Calculations on NbSr3NaO6(11-20) surface (No. 167) (terminated by 2 Sr, with 2 O beneath, from the bulk band edges) with r2SCAN yield an E_vac − E_VBM of 3.86 eV. With r²SCAN+U, we obtain for CoBiSeO6(0001) surface (No. 163) (terminated by half a layer of Bi, with 3 O beneath, from the bulk band edges) an E_vac − E_VBM of 5.19 eV. With r2SCAN, we obtain for La5Si2BO13(010) surface (No. 6) (terminated by half a layer of La, with 2 O beneath, from the bulk band edges) an E_vac − E_VBM of 4.49 eV. With HSE06, we obtain for the (101) surface of NbBO4 (I41/amd) (ending in BO over O, from the bulk band edges) an E_vac − E_VBM of 8.12 eV. Calculations on YGd3O6(10-11) surface (No. 148) (terminated by half a layer of Gd, with O and O beneath, from the bulk band edges) with r2SCAN yield an E_vac − E_VBM of 5.17 eV. Calculations on Sn2ZnCdCu4S8(001) surface (No. 111) (terminated by half a layer of Cu, with 2 S and CdSn beneath, from the bulk band edges) with HSE06 yield an E_vac − E_VBM of 5.53 eV. Calculations on IrCaSr3O6(02-21) surface (No. 167) (terminated by O (out of SrCaO2), with O, Sr, Ir, Sr and O beneath, from the bulk band edges) with r2SCAN yield an E_vac − E_VBM of 3.40 eV. Calculations on PtCu2Er2Ba3O10(001) surface (No. 12) (terminated by half a layer of O, with BaO beneath, from the bulk band edges) with HSE06 (remark: 4f levels left out) yield an E_vac − E_VBM of 6.08 eV.